Relaxed structures from a DFT study of the reaction O-ZnCl* + H2O → O-Zn(OH)* + HCl (co-reactant's ligand exchange; following O-H* + ZnCl2 → O-ZnCl* + HCl; the grafted Zn is bonded to one O and one OH of the surface) on α-cristobalite SiO2(101) with 4.9 single silanols per nm²

They can include metastable forms, forms that only their symmetry keeps from distorting, and reference structures, such as a clean host or a free molecule. Many lattices were held, and may come from another functional. Learned potentials proposed many of the starting structures, and made any amorphous part.

A slab (1 Cl, 15 H, 64 O, 32 Si and 1 Zn atoms), relaxed in r2SCAN+rVV10 with the first 40 atoms held:
113
Lattice="12.8567 0 0 -2.0524 12.6918 0 0 0 22.5" pbc="T T F"
H 7.08 2.814 6
H 3.353 5.987 6
H -0.375 9.16 6
H 8.755 12.333 6
H 1.73 0.184 6.474
H 10.859 3.357 6.474
H 7.132 6.53 6.474
H 3.405 9.703 6.474
O 5.86 1.102 7.332
O 2.133 4.275 7.332
O 11.262 7.448 7.332
O 7.535 10.621 7.332
Si 6.589 2.542 7.355
Si 2.862 5.715 7.355
Si -0.866 8.888 7.355
Si 8.264 12.061 7.355
Si 2.254 0.294 7.843
O 9.266 0.518 7.774
Si 11.383 3.467 7.843
O 5.539 3.691 7.774
Si 7.656 6.64 7.843
O 1.812 6.864 7.774
Si 3.929 9.813 7.843
O 10.942 10.037 7.774
O 0 2.816 7.898
O 9.129 5.989 7.898
O 5.402 9.162 7.898
O 1.675 12.335 7.898
Si 5.232 0.017 8.345
O 2.383 1.84 8.29
Si 1.505 3.19 8.345
O 11.512 5.013 8.29
Si 10.634 6.363 8.345
O 7.785 8.186 8.29
Si 6.907 9.536 8.345
O 4.058 11.358 8.29
O 7.806 2.577 8.414
O 4.078 5.75 8.414
O 0.351 8.923 8.414
O 9.48 12.096 8.414
Si 9.103 1.719 8.847
O 10.411 2.671 8.868
Si 5.379 4.893 8.85
O 6.682 5.848 8.867
Si 1.649 8.065 8.86
O 2.956 9.015 8.866
Si 10.777 11.243 8.855
O -0.77 12.191 8.868
O 5.265 0.652 9.829
O 1.557 3.807 9.834
O 10.679 7.003 9.824
O 6.921 10.16 9.833
O 8.88 1.135 10.333
O 5.199 4.302 10.347
O 1.444 7.496 10.36
O 10.535 10.736 10.371
O 0.169 2.062 11.23
O 9.278 5.275 11.207
O 1.87 11.551 11.196
Si 4.66 0.294 11.279
Si 0.912 3.501 11.274
Si 10.038 6.706 11.269
O 5.546 8.455 11.283
Si 6.302 9.889 11.298
O -0.132 4.671 11.634
O 9.007 7.887 11.639
O 3.578 1.447 11.675
O 5.276 11.075 11.674
Si 9.432 1.303 11.842
Si 5.724 4.485 11.869
Si 1.947 7.646 11.897
Si 11.084 10.833 11.89
O 10.904 0.643 11.959
O -0.295 10.21 11.962
O 7.201 3.875 12.078
O 3.43 7.03 12.059
O 9.59 2.862 12.245
Si 8.749 4.239 12.344
O 5.802 6.033 12.296
O 5.823 0.368 12.392
Si 12.406 1.069 12.354
O 2.096 3.511 12.389
O 11.208 6.703 12.387
Si 4.961 7.415 12.388
O 2.037 9.187 12.362
O 7.498 9.913 12.385
Si 1.233 10.592 12.362
O -1.643 12.378 12.435
Si 3.427 2.663 12.71
O 8.423 0.536 12.834
O 4.697 3.64 12.809
Si -0.349 5.817 12.763
O 0.935 6.794 12.838
Si 8.79 9.027 12.773
O 10.08 10.005 12.848
Si 5.101 12.228 12.808
O 12.509 1.902 13.749
O 8.948 4.931 13.807
O 1.369 11.336 13.765
O 5.062 8.059 13.872
O 3.194 1.895 14.175
H -0.468 4.139 14.22
H 9.846 4.897 14.167
O -0.691 5.08 14.176
H 5.943 8.245 14.222
O 8.449 8.33 14.201
H 8.739 7.42 14.331
O 4.973 11.618 14.297
H 4.255 10.999 14.46
H -0.148 1.42 14.573
Zn 0.396 12.625 14.552
H 2.9 2.441 14.916
Cl 1.086 0.454 16.103

A slab (1 Cl, 15 H, 64 O, 32 Si and 1 Zn atoms), relaxed in r2SCAN+rVV10 with the first 40 atoms held:
113
Lattice="12.8567 0 0 -2.0524 12.6918 0 0 0 25" pbc="T T F"
H 7.08 2.814 6
H 3.353 5.987 6
H -0.375 9.16 6
H 8.755 12.333 6
H 1.73 0.184 6.474
H 10.859 3.357 6.474
H 7.132 6.53 6.474
H 3.405 9.703 6.474
O 5.86 1.102 7.332
O 2.133 4.275 7.332
O 11.262 7.448 7.332
O 7.535 10.621 7.332
Si 6.589 2.542 7.355
Si 2.862 5.715 7.355
Si -0.866 8.888 7.355
Si 8.264 12.061 7.355
Si 2.254 0.294 7.843
O 9.266 0.518 7.774
Si 11.383 3.467 7.843
O 5.539 3.691 7.774
Si 7.656 6.64 7.843
O 1.812 6.864 7.774
Si 3.929 9.813 7.843
O 10.942 10.037 7.774
O 0 2.816 7.898
O 9.129 5.989 7.898
O 5.402 9.162 7.898
O 1.675 12.335 7.898
Si 5.232 0.017 8.345
O 2.383 1.84 8.29
Si 1.505 3.19 8.345
O 11.512 5.013 8.29
Si 10.634 6.363 8.345
O 7.785 8.186 8.29
Si 6.907 9.536 8.345
O 4.058 11.358 8.29
O 7.806 2.577 8.414
O 4.078 5.75 8.414
O 0.351 8.923 8.414
O 9.48 12.096 8.414
Si 9.103 1.719 8.847
O 10.411 2.671 8.867
Si 5.38 4.893 8.85
O 6.682 5.848 8.867
Si 1.649 8.065 8.86
O 2.956 9.015 8.866
Si 10.777 11.243 8.855
O -0.771 12.191 8.868
O 5.263 0.65 9.829
O 1.555 3.804 9.835
O 10.679 7.002 9.824
O 6.921 10.162 9.832
O 8.882 1.138 10.335
O 5.199 4.302 10.347
O 1.443 7.497 10.36
O 10.535 10.735 10.371
O 0.165 2.064 11.238
O 9.275 5.275 11.207
O 1.861 11.557 11.2
Si 4.656 0.297 11.279
Si 0.909 3.503 11.276
Si 10.034 6.706 11.268
O 5.541 8.457 11.278
Si 6.299 9.89 11.296
O -0.134 4.676 11.632
O 9.002 7.888 11.634
O 3.576 1.453 11.673
O 5.273 11.078 11.671
Si 9.43 1.305 11.846
Si 5.722 4.487 11.869
Si 1.944 7.65 11.897
Si 11.08 10.832 11.891
O 10.901 0.645 11.968
O -0.299 10.209 11.967
O 7.198 3.877 12.083
O 3.427 7.033 12.061
O 9.586 2.864 12.252
Si 8.746 4.242 12.347
O 5.8 6.037 12.293
O 5.817 0.368 12.393
Si 12.404 1.068 12.36
O 2.092 3.516 12.391
O 11.203 6.705 12.387
Si 4.959 7.419 12.386
O 2.035 9.191 12.359
O 7.493 9.913 12.385
Si 1.229 10.595 12.366
O -1.646 12.377 12.436
Si 3.424 2.667 12.711
O 8.418 0.537 12.834
O 4.693 3.645 12.81
Si -0.352 5.821 12.762
O 0.931 6.799 12.837
Si 8.785 9.026 12.771
O 10.075 10.005 12.847
Si 5.097 12.228 12.807
O 12.513 1.898 13.758
O 8.944 4.938 13.808
O 1.365 11.338 13.77
O 5.062 8.065 13.868
O 3.192 1.9 14.176
H -0.469 4.144 14.22
H 9.842 4.904 14.168
O -0.694 5.084 14.174
H 5.943 8.251 14.216
O 8.444 8.324 14.195
H 8.726 7.411 14.318
O 4.97 11.616 14.295
H 4.252 10.995 14.456
H -0.148 1.415 14.582
Zn 0.4 12.627 14.566
H 2.894 2.446 14.916
Cl 1.099 0.461 16.123

A slab (1 Cl, 17 H, 65 O, 32 Si and 1 Zn atoms), relaxed in r2SCAN+rVV10 with the first 40 atoms held:
116
Lattice="12.8567 0 0 -2.0524 12.6918 0 0 0 25" pbc="T T F"
H 7.08 2.814 6
H 3.353 5.987 6
H -0.375 9.16 6
H 8.755 12.333 6
H 1.73 0.184 6.474
H 10.859 3.357 6.474
H 7.132 6.53 6.474
H 3.405 9.703 6.474
O 5.86 1.102 7.332
O 2.133 4.275 7.332
O 11.262 7.448 7.332
O 7.535 10.621 7.332
Si 6.589 2.542 7.355
Si 2.862 5.715 7.355
Si -0.866 8.888 7.355
Si 8.264 12.061 7.355
Si 2.254 0.294 7.843
O 9.266 0.518 7.774
Si 11.383 3.467 7.843
O 5.539 3.691 7.774
Si 7.656 6.64 7.843
O 1.812 6.864 7.774
Si 3.929 9.813 7.843
O 10.942 10.037 7.774
O 0 2.816 7.898
O 9.129 5.989 7.898
O 5.402 9.162 7.898
O 1.675 12.335 7.898
Si 5.232 0.017 8.345
O 2.383 1.84 8.29
Si 1.505 3.19 8.345
O 11.512 5.013 8.29
Si 10.634 6.363 8.345
O 7.785 8.186 8.29
Si 6.907 9.536 8.345
O 4.058 11.358 8.29
O 7.806 2.577 8.414
O 4.078 5.75 8.414
O 0.351 8.923 8.414
O 9.48 12.096 8.414
Si 9.104 1.719 8.849
Si 5.381 4.896 8.849
O 10.41 2.672 8.868
O 6.683 5.85 8.866
Si 1.649 8.064 8.86
O 2.956 9.016 8.865
Si 10.776 11.238 8.856
O -0.774 12.191 8.867
O 5.256 0.645 9.834
O 1.543 3.799 9.839
O 10.674 7.007 9.822
O 6.926 10.185 9.822
O 8.886 1.143 10.342
O 5.209 4.328 10.353
O 1.458 7.484 10.356
O 10.529 10.691 10.354
O 9.266 5.29 11.212
O 5.498 8.481 11.21
O 1.785 11.629 11.24
Si 4.613 0.347 11.283
O 0.117 2.106 11.269
Si 0.884 3.531 11.282
Si 10.019 6.725 11.263
Si 6.279 9.898 11.267
O -0.145 4.726 11.617
O 8.974 7.902 11.614
O 3.599 1.559 11.659
O 5.247 11.081 11.652
Si 9.415 1.322 11.861
Si 5.714 4.539 11.877
Si 1.935 7.686 11.897
Si 11.069 10.822 11.878
O 10.879 0.673 12.028
O -0.319 10.186 11.977
O 7.182 3.92 12.118
O 3.418 7.072 12.111
O 9.552 2.88 12.268
O 5.807 6.096 12.288
O 2.038 9.234 12.308
O 5.788 0.401 12.402
Si 12.407 1.065 12.382
O 2.057 3.561 12.408
Si 8.737 4.27 12.362
O 11.181 6.741 12.388
Si 4.955 7.469 12.363
O 7.448 9.912 12.382
Si 1.193 10.622 12.4
O -1.671 12.372 12.352
Si 3.409 2.742 12.729
O 8.376 0.549 12.832
O 4.669 3.736 12.819
Si -0.366 5.863 12.754
O 0.912 6.845 12.837
Si 8.756 9.035 12.753
O 10.04 10.013 12.836
Si 5.059 12.24 12.761
O -0.291 1.828 13.811
O 8.961 4.966 13.82
O 5.156 8.195 13.812
O 1.336 11.286 13.819
O 3.223 2.024 14.209
H 9.873 4.946 14.152
O -0.722 5.127 14.166
H 6.059 8.177 14.162
O 8.383 8.324 14.171
O 4.828 11.575 14.243
H -0.441 4.207 14.26
H 8.744 7.445 14.335
H 4.8 10.608 14.271
H 0.051 1.332 14.58
H 2.548 2.401 14.793
Zn 1.008 12.675 14.956
H 3.545 12.251 15.252
O 2.856 12.671 15.821
Cl 1.403 0.63 16.216
H 5.286 0.789 16.177

A slab (1 Cl, 17 H, 65 O, 32 Si and 1 Zn atoms), relaxed in r2SCAN+rVV10 with the first 40 atoms held:
116
Lattice="12.8567 0 0 -2.0524 12.6918 0 0 0 25" pbc="T T F"
H 7.08 2.814 6
H 3.353 5.987 6
H -0.375 9.16 6
H 8.755 12.333 6
H 1.73 0.184 6.474
H 10.859 3.357 6.474
H 7.132 6.53 6.474
H 3.405 9.703 6.474
O 5.86 1.102 7.332
O 2.133 4.275 7.332
O 11.262 7.448 7.332
O 7.535 10.621 7.332
Si 6.589 2.542 7.355
Si 2.862 5.715 7.355
Si -0.866 8.888 7.355
Si 8.264 12.061 7.355
Si 2.254 0.294 7.843
O 9.266 0.518 7.774
Si 11.383 3.467 7.843
O 5.539 3.691 7.774
Si 7.656 6.64 7.843
O 1.812 6.864 7.774
Si 3.929 9.813 7.843
O 10.942 10.037 7.774
O 0 2.816 7.898
O 9.129 5.989 7.898
O 5.402 9.162 7.898
O 1.675 12.335 7.898
Si 5.232 0.017 8.345
O 2.383 1.84 8.29
Si 1.505 3.19 8.345
O 11.512 5.013 8.29
Si 10.634 6.363 8.345
O 7.785 8.186 8.29
Si 6.907 9.536 8.345
O 4.058 11.358 8.29
O 7.806 2.577 8.414
O 4.078 5.75 8.414
O 0.351 8.923 8.414
O 9.48 12.096 8.414
Si 9.102 1.719 8.847
Si 5.382 4.897 8.849
O 10.409 2.668 8.869
O 6.682 5.853 8.864
Si 1.649 8.061 8.855
O 2.952 9.02 8.865
Si 10.779 11.238 8.86
O -0.773 12.193 8.865
O 5.227 0.637 9.844
O 1.544 3.798 9.841
O 10.663 7.01 9.821
O 6.946 10.193 9.815
O 8.848 1.145 10.336
O 1.456 7.444 10.333
O 5.219 4.336 10.353
O 10.576 10.685 10.364
O 0.074 2.135 11.247
O 9.25 5.307 11.225
O 5.455 8.512 11.171
Si 6.264 9.91 11.24
Si 4.551 0.408 11.291
Si 0.871 3.545 11.284
Si 10.007 6.741 11.265
O 1.701 11.702 11.311
O -0.148 4.759 11.598
O 8.967 7.928 11.609
O 5.236 11.114 11.582
O 3.602 1.65 11.685
Si 9.387 1.328 11.849
Si 5.708 4.578 11.879
Si 1.932 7.675 11.867
Si 11.059 10.855 11.907
O 10.844 0.665 11.986
O 7.168 3.944 12.144
O 3.415 7.07 12.106
O -0.338 10.217 12.113
O 2.045 9.242 12.194
O 9.523 2.881 12.26
O 5.832 6.145 12.254
Si 4.948 7.494 12.337
O -1.699 12.414 12.336
O 5.737 0.395 12.424
Si 12.361 1.095 12.359
O 2.01 3.561 12.438
Si 8.726 4.283 12.375
O 11.171 6.764 12.387
O 7.404 9.918 12.382
Si 1.204 10.609 12.435
Si -0.373 5.884 12.744
Si 8.73 9.059 12.748
Si 5.038 12.242 12.707
O 8.345 0.546 12.828
Si 3.391 2.809 12.81
O 4.638 3.835 12.825
O 0.903 6.875 12.829
O 9.993 10.058 12.835
O 12.442 1.868 13.782
O 8.978 4.963 13.833
O 5.161 8.248 13.775
O 1.441 11.147 13.909
H 6.056 8.177 14.14
H 9.895 4.941 14.15
O -0.737 5.153 14.154
O 8.352 8.351 14.164
H 4.863 10.559 14.21
O 4.696 11.515 14.157
O 3.249 2.201 14.306
H -0.386 4.262 14.288
H 8.762 7.503 14.369
H -0.04 1.394 14.548
Zn 2.632 12.239 14.67
H 4.082 1.953 14.842
H 2.178 1.392 15.175
O 5.055 1.043 15.621
H 5.987 1.237 15.752
Cl 1.404 0.643 15.974

A slab (1 Cl, 17 H, 65 O, 32 Si and 1 Zn atoms), relaxed in r2SCAN+rVV10 with the first 40 atoms held:
116
Lattice="12.8567 0 0 -2.0524 12.6918 0 0 0 25" pbc="T T F"
H 7.08 2.814 6
H 3.353 5.987 6
H -0.375 9.16 6
H 8.755 12.333 6
H 1.73 0.184 6.474
H 10.859 3.357 6.474
H 7.132 6.53 6.474
H 3.405 9.703 6.474
O 5.86 1.102 7.332
O 2.133 4.275 7.332
O 11.262 7.448 7.332
O 7.535 10.621 7.332
Si 6.589 2.542 7.355
Si 2.862 5.715 7.355
Si -0.866 8.888 7.355
Si 8.264 12.061 7.355
Si 2.254 0.294 7.843
O 9.266 0.518 7.774
Si 11.383 3.467 7.843
O 5.539 3.691 7.774
Si 7.656 6.64 7.843
O 1.812 6.864 7.774
Si 3.929 9.813 7.843
O 10.942 10.037 7.774
O 0 2.816 7.898
O 9.129 5.989 7.898
O 5.402 9.162 7.898
O 1.675 12.335 7.898
Si 5.232 0.017 8.345
O 2.383 1.84 8.29
Si 1.505 3.19 8.345
O 11.512 5.013 8.29
Si 10.634 6.363 8.345
O 7.785 8.186 8.29
Si 6.907 9.536 8.345
O 4.058 11.358 8.29
O 7.806 2.577 8.414
O 4.078 5.75 8.414
O 0.351 8.923 8.414
O 9.48 12.096 8.414
Si 9.104 1.719 8.849
Si 5.381 4.896 8.848
O 10.41 2.672 8.868
O 6.683 5.85 8.866
Si 1.65 8.065 8.86
O 2.956 9.017 8.865
Si 10.776 11.238 8.856
O -0.774 12.191 8.867
O 5.255 0.645 9.834
O 1.544 3.801 9.838
O 10.675 7.005 9.822
O 6.929 10.184 9.822
O 8.886 1.145 10.343
O 5.208 4.328 10.352
O 1.459 7.484 10.357
O 10.531 10.691 10.354
O 9.27 5.286 11.213
O 5.501 8.478 11.207
O 1.787 11.627 11.241
Si 4.614 0.345 11.285
O 0.121 2.104 11.266
Si 0.884 3.53 11.28
Si 10.022 6.722 11.263
Si 6.283 9.896 11.265
O -0.146 4.724 11.616
O 8.975 7.897 11.615
O 3.6 1.556 11.665
O 5.25 11.078 11.65
Si 9.416 1.321 11.862
Si 5.715 4.539 11.875
Si 1.936 7.685 11.897
Si 11.07 10.821 11.879
O 10.881 0.674 12.026
O -0.318 10.187 11.98
O 7.183 3.92 12.117
O 3.42 7.073 12.11
O 9.552 2.877 12.275
O 5.809 6.095 12.29
O 2.038 9.233 12.31
O 5.791 0.398 12.401
Si 12.408 1.065 12.38
O 2.058 3.562 12.406
Si 8.737 4.269 12.364
O 11.183 6.74 12.39
Si 4.958 7.469 12.362
O 7.451 9.909 12.381
Si 1.195 10.622 12.403
O -1.671 12.371 12.354
Si 3.409 2.743 12.73
O 8.379 0.543 12.833
O 4.671 3.736 12.818
Si -0.364 5.861 12.753
O 0.915 6.842 12.837
Si 8.759 9.032 12.753
O 10.041 10.01 12.836
Si 5.062 12.235 12.76
O -0.289 1.831 13.808
O 8.958 4.968 13.821
O 5.161 8.197 13.81
O 1.341 11.287 13.82
O 3.223 2.034 14.214
H -0.443 4.199 14.25
H 9.868 4.946 14.156
O -0.718 5.122 14.164
H 6.066 8.18 14.156
O 8.388 8.319 14.17
O 4.829 11.568 14.241
H 8.736 7.433 14.322
H 4.793 10.601 14.267
H 0.052 1.335 14.577
H 2.534 2.403 14.787
Zn 1.014 12.681 14.953
H 3.551 12.262 15.245
O 4.921 0.009 15.808
H 5.299 0.838 16.116
Cl 1.392 0.619 16.201

A slab (1 Cl, 17 H, 65 O, 32 Si and 1 Zn atoms), relaxed in r2SCAN+rVV10 with the first 40 atoms held:
116
Lattice="12.8567 0 0 -2.0524 12.6918 0 0 0 25" pbc="T T F"
H 7.08 2.814 6
H 3.353 5.987 6
H -0.375 9.16 6
H 8.755 12.333 6
H 1.73 0.184 6.474
H 10.859 3.357 6.474
H 7.132 6.53 6.474
H 3.405 9.703 6.474
O 5.86 1.102 7.332
O 2.133 4.275 7.332
O 11.262 7.448 7.332
O 7.535 10.621 7.332
Si 6.589 2.542 7.355
Si 2.862 5.715 7.355
Si -0.866 8.888 7.355
Si 8.264 12.061 7.355
Si 2.254 0.294 7.843
O 9.266 0.518 7.774
Si 11.383 3.467 7.843
O 5.539 3.691 7.774
Si 7.656 6.64 7.843
O 1.812 6.864 7.774
Si 3.929 9.813 7.843
O 10.942 10.037 7.774
O 0 2.816 7.898
O 9.129 5.989 7.898
O 5.402 9.162 7.898
O 1.675 12.335 7.898
Si 5.232 0.017 8.345
O 2.383 1.84 8.29
Si 1.505 3.19 8.345
O 11.512 5.013 8.29
Si 10.634 6.363 8.345
O 7.785 8.186 8.29
Si 6.907 9.536 8.345
O 4.058 11.358 8.29
O 7.806 2.577 8.414
O 4.078 5.75 8.414
O 0.351 8.923 8.414
O 9.48 12.096 8.414
Si 5.381 4.896 8.849
Si 9.104 1.719 8.851
O 10.41 2.672 8.868
O 6.683 5.85 8.866
Si 1.65 8.065 8.859
O 2.956 9.017 8.865
Si 10.776 11.238 8.856
O -0.774 12.191 8.867
O 5.259 0.645 9.834
O 1.537 3.798 9.839
O 10.675 7.004 9.823
O 6.93 10.184 9.822
O 8.889 1.146 10.347
O 5.205 4.33 10.353
O 1.458 7.483 10.355
O 10.526 10.689 10.352
O 9.271 5.281 11.212
O 5.5 8.477 11.205
O 1.781 11.623 11.222
Si 4.611 0.34 11.28
O 0.114 2.105 11.28
Si 0.881 3.53 11.284
Si 10.02 6.719 11.263
Si 6.281 9.896 11.264
O -0.147 4.725 11.62
O 8.969 7.892 11.612
O 5.247 11.077 11.647
O 3.597 1.551 11.657
Si 9.41 1.32 11.869
Si 5.709 4.539 11.878
Si 1.934 7.685 11.895
Si 11.065 10.816 11.877
O 10.876 0.675 12.041
O -0.323 10.18 11.973
O 7.179 3.923 12.116
O 3.418 7.074 12.112
O 9.544 2.876 12.284
O 5.804 6.095 12.293
O 2.037 9.233 12.306
O 5.78 0.384 12.404
Si 12.406 1.06 12.391
O 2.059 3.563 12.404
Si 8.732 4.269 12.365
O 11.179 6.74 12.391
Si 4.956 7.47 12.361
O 7.448 9.906 12.381
Si 1.19 10.621 12.386
O -1.676 12.366 12.352
Si 3.407 2.736 12.724
O 8.371 0.539 12.835
O 4.663 3.735 12.817
Si -0.366 5.864 12.755
O 0.911 6.847 12.838
Si 8.754 9.027 12.751
O 10.038 10.003 12.834
Si 5.056 12.229 12.763
O -0.284 1.814 13.824
O 8.952 4.978 13.818
O 5.159 8.204 13.807
O 1.335 11.293 13.801
H 6.066 8.191 14.149
O 3.208 2.001 14.192
H 9.86 4.95 14.157
O -0.717 5.129 14.169
O 8.384 8.312 14.167
H 4.774 10.572 14.229
O 4.827 11.54 14.236
H -0.435 4.209 14.261
H 8.716 7.417 14.306
H 0.065 1.317 14.587
H 2.625 2.437 14.83
Zn 1.018 12.687 14.934
H 3.566 12.248 15.256
O 4.948 0.075 15.763
Cl 1.432 0.579 16.25
H 3.041 12.597 16.698

A slab (1 Cl, 17 H, 65 O, 32 Si and 1 Zn atoms), relaxed in r2SCAN+rVV10 with the first 40 atoms held:
116
Lattice="12.8567 0 0 -2.0524 12.6918 0 0 0 25" pbc="T T F"
H 7.08 2.814 6
H 3.353 5.987 6
H -0.375 9.16 6
H 8.755 12.333 6
H 1.73 0.184 6.474
H 10.859 3.357 6.474
H 7.132 6.53 6.474
H 3.405 9.703 6.474
O 5.86 1.102 7.332
O 2.133 4.275 7.332
O 11.262 7.448 7.332
O 7.535 10.621 7.332
Si 6.589 2.542 7.355
Si 2.862 5.715 7.355
Si -0.866 8.888 7.355
Si 8.264 12.061 7.355
Si 2.254 0.294 7.843
O 9.266 0.518 7.774
Si 11.383 3.467 7.843
O 5.539 3.691 7.774
Si 7.656 6.64 7.843
O 1.812 6.864 7.774
Si 3.929 9.813 7.843
O 10.942 10.037 7.774
O 0 2.816 7.898
O 9.129 5.989 7.898
O 5.402 9.162 7.898
O 1.675 12.335 7.898
Si 5.232 0.017 8.345
O 2.383 1.84 8.29
Si 1.505 3.19 8.345
O 11.512 5.013 8.29
Si 10.634 6.363 8.345
O 7.785 8.186 8.29
Si 6.907 9.536 8.345
O 4.058 11.358 8.29
O 7.806 2.577 8.414
O 4.078 5.75 8.414
O 0.351 8.923 8.414
O 9.48 12.096 8.414
Si 9.102 1.72 8.847
Si 5.377 4.892 8.848
O 10.411 2.668 8.868
O 6.682 5.844 8.867
Si 1.651 8.067 8.861
O 2.958 9.016 8.865
Si 10.777 11.242 8.856
O -0.771 12.19 8.868
O 5.259 0.651 9.83
O 1.575 3.815 9.823
O 10.697 6.968 9.845
O 6.923 10.162 9.832
O 8.864 1.153 10.337
O 5.166 4.301 10.337
O 1.451 7.519 10.37
O 10.535 10.732 10.371
O 0.177 2.062 11.209
O 9.266 5.254 11.219
O 1.875 11.55 11.207
Si 4.66 0.295 11.284
Si 0.925 3.5 11.253
Si 10.059 6.666 11.294
O 5.569 8.434 11.274
Si 6.312 9.874 11.297
O -0.134 4.669 11.583
O 3.578 1.443 11.689
O 9.049 7.864 11.666
O 5.279 11.05 11.685
Si 9.421 1.297 11.846
O 10.9 0.648 11.926
Si 5.701 4.465 11.855
Si 1.957 7.672 11.907
Si 11.086 10.836 11.891
O 7.178 3.835 12.012
O -0.293 10.217 11.963
O 3.438 7.052 12.066
Si 12.399 1.071 12.324
O 9.573 2.85 12.292
Si 8.707 4.216 12.334
O 5.802 6.012 12.291
O 5.833 0.361 12.388
O 2.097 3.529 12.368
O 11.205 6.605 12.444
Si 4.978 7.405 12.387
O 2.029 9.204 12.401
O 7.515 9.895 12.376
Si 1.226 10.615 12.389
O -1.65 12.386 12.421
Si 3.412 2.659 12.73
O 8.431 0.508 12.836
O 4.691 3.628 12.81
Si -0.296 5.778 12.755
O 0.944 6.8 12.832
Si 8.808 9.018 12.78
Si 5.1 12.209 12.812
O 10.088 10.008 12.855
O 12.472 1.911 13.724
O 8.824 4.926 13.802
O 1.334 11.385 13.778
O 5.096 8.053 13.866
H -0.568 3.992 14.02
O 3.107 1.969 14.2
O -0.415 4.943 14.166
H 5.977 8.235 14.215
O 8.461 8.326 14.209
H 9.608 4.728 14.322
H 8.719 7.404 14.319
O 4.967 11.609 14.303
Zn 2.472 0.07 14.527
H -0.174 1.411 14.537
H 4.237 11.007 14.476
H 2.609 2.607 14.828
H 1.195 4.187 15.259
O 1.801 3.58 15.718
Cl 0.962 0.356 16.05
H 1.246 3.003 16.261

A slab (1 Cl, 17 H, 65 O, 32 Si and 1 Zn atoms), relaxed in r2SCAN+rVV10 with the first 40 atoms held:
116
Lattice="12.8567 0 0 -2.0524 12.6918 0 0 0 25" pbc="T T F"
H 7.08 2.814 6
H 3.353 5.987 6
H -0.375 9.16 6
H 8.755 12.333 6
H 1.73 0.184 6.474
H 10.859 3.357 6.474
H 7.132 6.53 6.474
H 3.405 9.703 6.474
O 5.86 1.102 7.332
O 2.133 4.275 7.332
O 11.262 7.448 7.332
O 7.535 10.621 7.332
Si 6.589 2.542 7.355
Si 2.862 5.715 7.355
Si -0.866 8.888 7.355
Si 8.264 12.061 7.355
Si 2.254 0.294 7.843
O 9.266 0.518 7.774
Si 11.383 3.467 7.843
O 5.539 3.691 7.774
Si 7.656 6.64 7.843
O 1.812 6.864 7.774
Si 3.929 9.813 7.843
O 10.942 10.037 7.774
O 0 2.816 7.898
O 9.129 5.989 7.898
O 5.402 9.162 7.898
O 1.675 12.335 7.898
Si 5.232 0.017 8.345
O 2.383 1.84 8.29
Si 1.505 3.19 8.345
O 11.512 5.013 8.29
Si 10.634 6.363 8.345
O 7.785 8.186 8.29
Si 6.907 9.536 8.345
O 4.058 11.358 8.29
O 7.806 2.577 8.414
O 4.078 5.75 8.414
O 0.351 8.923 8.414
O 9.48 12.096 8.414
Si 9.104 1.719 8.849
Si 5.381 4.896 8.848
O 10.41 2.671 8.868
O 6.683 5.851 8.867
Si 1.65 8.065 8.86
O 2.956 9.017 8.865
Si 10.776 11.239 8.855
O -0.774 12.191 8.868
O 5.254 0.645 9.834
O 1.545 3.803 9.837
O 10.673 7.005 9.823
O 6.93 10.186 9.821
O 8.885 1.141 10.342
O 5.209 4.327 10.353
O 1.46 7.484 10.357
O 10.531 10.69 10.354
O 9.268 5.289 11.219
O 5.504 8.478 11.207
O 1.786 11.63 11.242
Si 4.614 0.347 11.285
O 0.117 2.109 11.264
Si 0.883 3.534 11.279
Si 10.021 6.725 11.266
Si 6.282 9.897 11.264
O -0.145 4.73 11.613
O 8.976 7.902 11.619
O 5.247 11.079 11.646
O 3.599 1.558 11.664
Si 9.416 1.319 11.86
Si 5.716 4.539 11.876
Si 1.938 7.687 11.897
Si 11.071 10.824 11.877
O 10.881 0.671 12.024
O -0.317 10.188 11.98
O 7.183 3.919 12.121
O 3.422 7.075 12.112
O 9.552 2.876 12.269
O 5.809 6.094 12.289
O 2.039 9.235 12.309
O -1.668 12.375 12.348
O 5.791 0.4 12.401
Si 12.408 1.067 12.378
O 2.056 3.565 12.405
Si 8.738 4.267 12.366
O 11.183 6.744 12.391
Si 4.96 7.47 12.362
O 7.45 9.915 12.38
Si 1.195 10.623 12.403
Si 3.407 2.745 12.729
O 8.379 0.542 12.832
O 4.669 3.736 12.818
Si -0.363 5.865 12.752
O 0.915 6.846 12.838
Si 8.758 9.04 12.754
O 10.042 10.016 12.836
Si 5.061 12.235 12.758
O -0.289 1.832 13.805
O 8.961 4.955 13.827
O 5.164 8.198 13.81
O 1.34 11.286 13.823
O 3.216 2.037 14.214
H -0.44 4.201 14.248
H 9.873 4.94 14.156
O -0.716 5.124 14.163
H 6.07 8.187 14.154
O 8.381 8.339 14.175
O 4.828 11.564 14.238
H 4.79 10.597 14.261
H 8.759 7.472 14.358
H 0.048 1.334 14.575
H 2.516 2.399 14.778
Zn 1.01 12.684 14.949
H 3.548 12.26 15.231
O 4.923 0.018 15.792
H 5.307 0.852 16.081
Cl 1.385 0.617 16.195
